Crystal; System; Theory; Remark; Result
short-circuited Mo(110)/wurtzite Al0.67Sc0.33N(0001)/Mo(110) capacitor; 8 cation planes thick, ordered alloy with zigzag chains of the rarer cation, bcc Mo strained to fit the film, abrupt single-domain model, with Nb in place of the metal of the electrode's first plane at its top interface, at the bottom electrode; PBEsol with a finer k-mesh on r2SCAN+rVV10 geometries; "the same calculation in r2SCAN+rVV10 missed its lab check; includes any change in the interface's bonding"; change in the electron barrier on polarization switching (pointing away from the electrode minus toward it) -0.38 eV
shorted capacitor of wurtzite AlN (0001) on Pt(111) and under Ti-ended TiN(111); 8 cation planes thick, fcc Pt and rock-salt TiN strained to fit the film, abrupt single-domain model, at the bottom electrode; PBEsol with a finer k-mesh on r2SCAN+rVV10 geometries; "the same calculation in r2SCAN+rVV10 missed its lab check; an electrode reconstructed; includes any change in the interface's bonding"; change in the electron barrier on polarization switching (pointing away from the electrode minus toward it) -0.05 eV
short-circuited W(110)/Hf0.5Zr0.5O2(001)/W(110) capacitor with a polar Pca2_1 film; 8 cation planes thick, ordered alloy, bcc W strained to fit the film, abrupt single-domain model, polarization counted from cubic fluorite, with 1/2 F added for each outermost cation at its top interface, at the top electrode; LDA on r2SCAN+rVV10 geometries; "the same calculation in r2SCAN+rVV10 missed its lab check; includes any change in the interface's bonding"; change in the electron barrier on polarization switching (pointing away from the electrode minus toward it) -0.72 eV
shorted capacitor of wurtzite Al0.67Sc0.33N (0001) on Pt(111) and under W-ended WN(0001); 8 cation planes thick, ordered alloy with zigzag chains of the rarer cation, fcc Pt and NiAs-type WN strained to fit the film, abrupt single-domain model, at the top electrode; LDA on r2SCAN+rVV10 geometries; "the same calculation in r2SCAN+rVV10 missed its lab check; includes any change in the interface's bonding"; change in the electron barrier on polarization switching (pointing away from the electrode minus toward it) -0.63 eV
short-circuited VN(111)/Al0.86B0.14N(0001)/VN(111) capacitor with a wurtzite film and N-terminated electrodes; 8 cation planes thick, ordered alloy with zigzag chains of the rarer cation, rock-salt VN strained to fit the film, single domain; r2SCAN+rVV10; "this method missed its lab check; an electrode reconstructed; an interface reacted; sensitive to spin; includes any change in the interface's bonding"; "change in the electron barrier on polarization switching (pointing away from the electrode minus toward it) 0.17 eV; effective screening length 0.006 Å"
metal-ferroelectric-metal stack of (111)-oriented Pca2_1 Hf0.5Zr0.5O2 and Rh(111) electrodes at zero bias; 6 cation planes thick, ordered alloy, fcc Rh strained to fit the film, abrupt single-domain model, polarization counted from cubic fluorite, with 1/2 H added for each outermost cation at its top interface, at the top electrode; PBEsol with a finer k-mesh on r2SCAN+rVV10 geometries; "the same calculation in r2SCAN+rVV10 missed its lab check; includes any change in the interface's bonding"; change in the electron barrier on polarization switching (pointing away from the electrode minus toward it) 0.02 eV
a shorted capacitor of polar (Pca21) HfO2 (111) between Ru(0001) electrodes; 6 cation planes thick, hcp Ru strained to fit the film, abrupt single-domain model, polarization counted from cubic fluorite, with 1/2 F added for each outermost cation at its top interface, at the top electrode; PBEsol on r2SCAN+rVV10 geometries; "the same calculation in r2SCAN+rVV10 missed its lab check; includes any change in the interface's bonding"; change in the electron barrier on polarization switching (pointing away from the electrode minus toward it) 0.32 eV
a shorted capacitor of wurtzite ZnO (0001) between N-ended HfN(111) electrodes; 8 cation planes thick, rock-salt HfN strained to fit the film, abrupt single-domain model; PBEsol with a finer k-mesh on r2SCAN+rVV10 geometries; "the same calculation in r2SCAN+rVV10 missed its lab check; an electrode reconstructed; sensitive to the k-mesh; carriers spilled into the film in r2SCAN+rVV10, so barriers and fields reflect a pinned band edge, not the interface; includes any change in the interface's bonding"; change in the electron barrier on polarization switching (pointing away from the electrode minus toward it) -1.23 eV
ferroelectric orthorhombic (Pca2_1) Hf0.5Zr0.5O2(001) sandwiched between short-circuited Si-terminated CoSi2(001) electrodes; 8 cation planes thick, ordered alloy, fluorite-type CoSi2 strained to fit the film, abrupt single-domain model, polarization counted from cubic fluorite, with 1/2 O added and 1/2 H added for each outermost cation at its top interface, at the top electrode; TASK on r2SCAN+rVV10 geometries; "the same calculation in r2SCAN+rVV10 missed its lab check; the electrode is strained by up to 5.1%; an electrode reconstructed; electrons in the film probably pin an interface's barrier; includes any change in the interface's bonding"; change in the electron barrier on polarization switching (pointing away from the electrode minus toward it) 2.43 eV
short-circuited Ru(0001)/ZrO2(111)/Ru(0001) capacitor with a polar Pca2_1 film; 6 cation planes thick, hcp Ru strained to fit the film, abrupt single-domain model, polarization counted from cubic fluorite, with 1/2 N added for each outermost cation at its top interface, at the top electrode; RPBE on r2SCAN+rVV10 geometries; "the same calculation in r2SCAN+rVV10 missed its lab check; includes any change in the interface's bonding"; change in the electron barrier on polarization switching (pointing away from the electrode minus toward it) -0.11 eV
a shorted capacitor of wurtzite Zn0.67Mg0.33O (0001) between Al-ended CoAl(001) electrodes; 8 cation planes thick, ordered alloy with zigzag chains of the rarer cation, CsCl-type CoAl strained to fit the film, single domain; RPBE on r2SCAN+rVV10 geometries; "the same calculation in r2SCAN+rVV10 missed its lab check; an interface reacted; sensitive to the k-mesh; carriers spilled into the film in r2SCAN+rVV10, so barriers and fields reflect a pinned band edge, not the interface; includes any change in the interface's bonding"; change in the electron barrier on polarization switching (pointing away from the electrode minus toward it) 0.21 eV
metal-ferroelectric-metal stack of (111)-oriented Pca2_1 Hf0.5Zr0.5O2 and Pt(111) electrodes at zero bias; 6 cation planes thick, ordered alloy, fcc Pt strained to fit the film, abrupt single-domain model, polarization counted from cubic fluorite, with 1/2 O added and 1/2 H added for each outermost cation at its top interface, at the top electrode; r2SCAN+rVV10; "this method missed its lab check; an electrode reconstructed; includes any change in the interface's bonding"; "change in the electron barrier on polarization switching (pointing away from the electrode minus toward it) 0.16 eV; effective screening length 0.024 Å"
short-circuited Ta(111)/wurtzite Al0.86B0.14N(0001)/Ta(111) capacitor; 8 cation planes thick, ordered alloy with zigzag chains of the rarer cation, bcc Ta strained to fit the film, single domain; RPBE on r2SCAN+rVV10 geometries; "the same calculation in r2SCAN+rVV10 missed its lab check; an electrode reconstructed; an interface reacted; includes any change in the interface's bonding"; change in the electron barrier on polarization switching (pointing away from the electrode minus toward it) 0.34 eV
a shorted capacitor of wurtzite AlN (0001) between Pt(111) electrodes; 8 cation planes thick, fcc Pt strained to fit the film, single domain, with 1/3 F added for each outermost cation at its top interface, at the bottom electrode; LDA on r2SCAN+rVV10 geometries; "the same calculation in r2SCAN+rVV10 missed its lab check; an electrode reconstructed; an interface reacted; includes any change in the interface's bonding"; change in the electron barrier on polarization switching (pointing away from the electrode minus toward it) -0.04 eV
metal–ferroelectric–metal stack (P4mm BaTiO3 (001) film, VN (001) electrodes, short-circuited); 16 cation planes thick, ending in TiO2 below and BaO above, rock-salt VN strained to fit the film, abrupt single-domain model, at the bottom electrode; LDA on r2SCAN+rVV10 geometries; "the same calculation in r2SCAN+rVV10 missed its lab check; carriers spilled into the film in r2SCAN+rVV10, so barriers and fields reflect a pinned band edge, not the interface; includes any change in the interface's bonding"; change in the electron barrier on polarization switching (pointing away from the electrode minus toward it) -0.07 eV
shorted metal-ferroelectric-metal structure of Pca2_1 Hf0.5Zr0.5O2(001) with O-terminated IrO2(100) as top and bottom electrodes; 8 cation planes thick, ordered alloy, rutile IrO2 strained to fit the film, abrupt single-domain model, polarization counted from cubic fluorite, with 1/2 O removed and 1/2 F added for each outermost cation at its top interface, at the bottom electrode; spin-polarized r2SCAN+rVV10 on geometries relaxed without spin; "the same calculation in r2SCAN+rVV10 missed its lab check; an electrode reconstructed; includes any change in the interface's bonding"; change in the electron barrier on polarization switching (pointing away from the electrode minus toward it) 2.08 eV